Calculated properties

the CH(CH3)CH2CH2CH2CH2 ring adsorbed on Rh(100) was studied in detailed balance with unit sticking on r²SCAN+rVV10//rev-vdW-DF2 (remark: the same calculation in rev-vdW-DF2 missed its lab check on binding energies), where its log10 k_des (s⁻¹) at 200 °C equals 6.1, its log10 k_des (s⁻¹) at 300 °C equals 7.9 and its log10 k_des (s⁻¹) at 400 °C equals 9.1.
Al(N(CH3)2)2(CH3) adsorbed on Al-terminated Al3Ta(110) was studied in detailed balance with unit sticking on r²SCAN+rVV10//rev-vdW-DF2 (remark: the same calculation in rev-vdW-DF2 missed its lab check on binding energies), where its log10 k_des (s⁻¹) at 400 °C equals -2.3.
Within detailed balance with unit sticking on r²SCAN+rVV10//rev-vdW-DF2, Al(acac)I2 adsorbed on Al/Cu-terminated θ-CuAl2(101) (acac: acetylacetonate) (remark: the same calculation in rev-vdW-DF2 missed its lab check on binding energies; some starts fell apart, so it may be short-lived) is found to have a log10 k_des (s⁻¹) at 200 °C of 6.8, a log10 k_des (s⁻¹) at 300 °C of 9.1 and a log10 k_des (s⁻¹) at 400 °C of 10.6.
Al(N(CH3)2)2(Me-amd) adsorbed on Al/Ni-terminated NiAl(110) (Me-amd: N,N'-dimethylacetamidinate) was studied in detailed balance with unit sticking on rev-vdW-DF2 (remark: this method missed its lab check on binding energies), where its log10 k_des (s⁻¹) at 200 °C equals -0.1.
adsorbed Al(C2H5)Cl2 on the Al-terminated ZrAl3(110) slab in the D0₂₃ structure was studied in detailed balance with unit sticking on optB88-vdW//rev-vdW-DF2 (remark: the same calculation in rev-vdW-DF2 missed its lab check on binding energies), where its log10 k_des (s⁻¹) at 200 °C equals -3.0, its log10 k_des (s⁻¹) at 300 °C equals 0.6 and its log10 k_des (s⁻¹) at 400 °C equals 3.0.
Within detailed balance with unit sticking on rev-vdW-DF2, AlH(CH3)Cl adsorbed on Al/Cu-terminated η2-CuAl(001) (axes b < c < a) (remark: this method missed its lab check on binding energies) is found to have a log10 k_des (s⁻¹) at 200 °C of -3.4, a log10 k_des (s⁻¹) at 300 °C of 0.2 and a log10 k_des (s⁻¹) at 400 °C of 2.7.
AlCp adsorbed on Al-terminated Ni2Al3(10-11) was studied in detailed balance with unit sticking on RPBE//rev-vdW-DF2 (remark: the same calculation in rev-vdW-DF2 missed its lab check on binding energies), where its log10 k_des (s⁻¹) at 200 °C equals 2.4, its log10 k_des (s⁻¹) at 300 °C equals 4.6 and its log10 k_des (s⁻¹) at 400 °C equals 6.2.
H2O on the Al/Ru-terminated (110) surface of RuAl was studied in detailed balance with unit sticking on optB88-vdW//rev-vdW-DF2 (remark: the same calculation in rev-vdW-DF2 missed its lab check on binding energies), where its log10 k_des (s⁻¹) at 200 °C equals 9.8, its log10 k_des (s⁻¹) at 300 °C equals 10.6 and its log10 k_des (s⁻¹) at 400 °C equals 11.1.
N2 on the Si/Ti-terminated (0001) surface of Ti5Si3 was studied in detailed balance with unit sticking on RPBE//rev-vdW-DF2 (remark: the same calculation in rev-vdW-DF2 missed its lab check on binding energies; the program warned about an electronic state), where its log10 k_des (s⁻¹) at 200 °C equals 1.0, its log10 k_des (s⁻¹) at 300 °C equals 3.7 and its log10 k_des (s⁻¹) at 400 °C equals 5.6.
SiF2I2 on the Mo/Si-terminated (110) surface of tetragonal MoSi2 was studied in detailed balance with unit sticking on RPBE//rev-vdW-DF2 (remark: the same calculation in rev-vdW-DF2 missed its lab check on binding energies), where its log10 k_des (s⁻¹) at 200 °C equals 9.7, its log10 k_des (s⁻¹) at 300 °C equals 10.9 and its log10 k_des (s⁻¹) at 400 °C equals 11.7.
Within detailed balance with unit sticking on optB88-vdW//rev-vdW-DF2, Hhfac adsorbed on Ir(100) (Hhfac: hexafluoroacetylacetone (enol)) (remark: the same calculation in rev-vdW-DF2 missed its lab check on binding energies) is found to have a log10 k_des (s⁻¹) at 200 °C of -6.0, a log10 k_des (s⁻¹) at 300 °C of -1.5 and a log10 k_des (s⁻¹) at 400 °C of 1.6.
CH2CO adsorbed on the (010) surface of NiSi with mixed Ni/Si termination (lattice parameters b < a < c) was studied in detailed balance with unit sticking on RPBE//rev-vdW-DF2 (remark: the same calculation in rev-vdW-DF2 missed its lab check on binding energies), where its log10 k_des (s⁻¹) at 200 °C equals 1.7, its log10 k_des (s⁻¹) at 300 °C equals 4.6 and its log10 k_des (s⁻¹) at 400 °C equals 6.5.